Ge, boron-vacancy complex (B_{Ge}–V_{Ge}), overall spin moment 0 μB when the defect charge is -1, 1 μB when it is -2 / HISS + one-dimensional multiphonon theory with HSE06 coupling (remark: the spin is unsure; the pair isn't bound at some charges; from an extrapolated curve; other routes probably dominate; such values missed their lab check badly, and real capture can be far faster) / σn(T = 300 K) for direct multiphonon capture of an electron at a defect of charge -1: 7.7e-20 cm²